Within PBEsol on HSE06 geometries, vanadium at the Si position in α-quartz SiO₂ (charge 0, spin 1/2, about C2 symmetry, nucleus: O with 2 Si at 1.61 Å, 3.59 Å from the atom with the most spin, mean of 2 alike) is found to have an a_iso(¹⁷O) of -1.69 MHz, a uniaxial hyperfine constant b of the oxygen-17 nucleus (A∥ = a + 2b) of -0.33 MHz, a ¹⁷O quadrupole coupling constant of -5.12 MHz and a Voronoi spin population of the atom of 0.001 electrons.
Within r2SCAN on HSE06 geometries, the (V_{O}–V_{Hf}) defect complex in HfO₂ (hafnium oxide) (space group Pca2₁) (charge -1, spin 1/2, on the O site with 3 Hf at a mean 2.10 Å, about C1 symmetry, nucleus: O with 3 Hf at 2.09 to 2.10 Å, 2.71 Å from the atom with the most spin) (remark: this charge is never the stable one; the electron may be partly the host's own; in a test radical the isotropic part was over 25% off the all-electron value) is found to have an a_iso(¹⁷O) of -6.53 MHz and a uniaxial hyperfine constant b of the oxygen-17 nucleus (A∥ = a + 2b) of -4.39 MHz.